We ran r2SCAN on Ti2MnIr2CuAl2 (space group No. 115) and found that its average volume of titanium atoms by Bader partitioning is 8.9 Å³, its average volume of manganese atoms by Bader partitioning is 13.8 Å³, its average volume of iridium atoms by Bader partitioning is 25.8 Å³, its average volume of copper atoms by Bader partitioning is 14.0 Å³ and its average volume of aluminum atoms by Bader partitioning is 5.7 Å³. We ran r²SCAN+rVV10 on K2EuI4 (space group No. 55) and found that its n(K 3p) per atom summed over filled states is 6.0, its occupied K 3p band center relative to the valence band maximum is -15.25 eV, its n(Eu 5d) per atom summed over filled states is 1.2, its n(Eu 4f) per atom summed over filled states is 7.0, its occupied Eu 4f band center relative to the valence band maximum is -0.05 eV and its n(I 5p) per atom summed over filled states is 5.5. When Ru2WGa (space group Fm-3m) is calculated with r2SCAN, the interband part of Im ε(ω) at a photon energy of 0.5 eV is 31, the interband part of Im ε(ω) at a photon energy of 0.75 eV is 31, the interband part of Im ε(ω) at a photon energy of 1 eV is 17, the interband part of Im ε(ω) at a photon energy of 1.25 eV is 11, the interband part of Im ε(ω) at a photon energy of 1.5 eV is 7.9 and the interband part of Im ε(ω) at a photon energy of 2 eV is 20. When LaNiRhSbAs (space group No. 129) is calculated with r2SCAN, the volume per atom is 19.4 A^3/atom. When Sc3PTe2 (space group No. 12) is calculated with r2SCAN, the interband part of Im ε(ω) at a photon energy of 3 eV is 7.7 and the interband part of Im ε(ω) at a photon energy of 5 eV is 9.4. We ran r2SCAN on MnFeRuAs (space group No. 216) and found that its second-order elastic constant C11 is 241 GPa, its second-order elastic constant C12 is 141 GPa and its second-order elastic constant C44 is 81.8 GPa. We ran r2SCAN on CuCl (space group No. 205) and found that its second-order elastic constant C11 is 90.7 GPa, its second-order elastic constant C12 is 53.5 GPa and its second-order elastic constant C44 is 21.0 GPa. When Pt12ZnIn3 (space group P4/mmm) is calculated with r2SCAN, the ħω_p (intraband, unscreened) is 4.73 eV, the lowest of the three principal unscreened plasma energies is 4.27 eV, the position of the lowest plasmon resonance is 22.83 eV, the solar absorptivity of the opaque material is 37 %, the daylight transmittance of a 10 nm film is 13 % and the hyperbolic spectral bandwidth Δ(ħω) is 0.00 eV. We ran r2SCAN on CsYO2 (space group No. 194) and found that its n(Cs 5p) per atom summed over filled states is 5.9, its occupied Cs 5p band center relative to the valence band maximum is -7.89 eV, its n(Y 4d) per atom summed over filled states is 1.2, its occupied Y 4d band center relative to the valence band maximum is -1.61 eV, its n(O 2p) per atom summed over filled states is 5.1 and its occupied O 2p band center relative to the valence band maximum is -1.12 eV. When TmCoSi2 (space group No. 63) is calculated with r2SCAN, the plasma energy is 4.85 eV, the rms electron group velocity at E_F is 5.83 ×10⁵ m/s, the ρ_0λ product is 12.5 ×10⁻¹⁶ Ω m², the ħω_p,min is 2.82 eV, the largest principal plasma frequency is 6.00 eV and the ρλ product along the best axis is 8.32 ×10⁻¹⁶ Ω m². We ran r²SCAN+U+rVV10 on MnAlBr6 (space group No. 12) and found that its nearest-neighbour Al–Br distance is 2.44 Å and its nearest-neighbour Mn–Br distance is 2.49 Å. When Tl2ZnVF6 (space group No. 225) is calculated with r²SCAN+U shifted to the HSE06 gap, the refractive index n (λ → ∞) is 1.81, the optical permittivity ε_opt is 3.28, the refractive index n (λ = 589 nm) is 1.85, the photon energy at which the direct absorption coefficient reaches 1 μm⁻¹ is 3.94 eV, the calculated offset of the absorption onset above the band gap is 1.47 eV and the photon energy at which the direct absorption coefficient reaches 10 μm⁻¹ is 5.54 eV. We ran r2SCAN on Ba2SrB18 (space group P4/mmm) and found that its real part of the relative permittivity at 633 nm is 12 and its ε_2 at 633 nm is 1.5. We ran r²SCAN+rVV10 on Cu2RuO5 (space group No. 99) and found that its energy above the hull (EAH) is 179 meV/atom, its cohesive energy (E_coh) is 4.37 eV/atom and its crystal density is 3.64 g cm⁻³. We ran r²SCAN+U on CrGeO4 (space group No. 65) and found that its magnetization M is 0.33 μB/atom. We ran HSE06 on Hg4Se3S (space group No. 31) and found that its calculated electronic band gap E_g with SOC included is 0.00 eV. When CmHPo (space group No. 187) is calculated with HSE06, the calculated bandgap energy is 2.07 eV. We ran HSE06 on NaBi2US6 (space group No. 146) and found that its calculated E_g (direct) is 2.31 eV. When dolomite-type SrSn(BO3)2 (space group R-3) is calculated with r2SCAN, the conduction-band density-of-states effective mass is 0.67 mₑ, the CB effective density of states at 300 K is 1.4e+19 cm^-3, the spacing of the two lowest CBs is 2.62 eV, the hole effective mass m_p* is 3.8 mₑ, the valence band DOS mass is 9.1 mₑ and the hole effective density of states (Nv) at 300 K is 6.8e+20 cm^-3. When CdCl2 (space group R-3m) is calculated with r²SCAN+SOC, the spin splitting of the valence band is 0.00 meV, the valence-band spin-splitting constant is 0.00 eV Å, the spin splitting Δ_CB is 0.00 meV and the coefficient α of the linear-in-k spin splitting in the conduction band is 0.00 eV Å. When KCuMnSe3 (space group No. 11) is calculated with r2SCAN, the nearest-neighbour Cu–Se distance is 2.42 Å, the nearest-neighbour Mn–Se distance is 2.52 Å and the nearest-neighbour K–Se distance is 3.33 Å. When ZnWO3F2 (space group No. 63) is calculated with r2SCAN, the nearest-neighbour W–O distance is 1.75 Å, the nearest-neighbour Zn–O distance is 1.90 Å and the nearest-neighbour W–F distance is 2.11 Å. When Cr3V(PO4)6 (space group P1) is calculated with r²SCAN+U shifted to the HSE06 gap, the calculated offset of the absorption onset above the band gap is 0.02 eV, the photon energy at which the direct absorption coefficient reaches 10 μm⁻¹ is 1.31 eV, the direct absorption coefficient at 589 nm is 25 per μm and the ideal PCE at 0.5 μm absorber thickness (direct transitions only) is 32.4 %. When La2Ir3AuSi4 (space group No. 115) is calculated with r2SCAN, the calculated bandgap energy is 0.00 eV.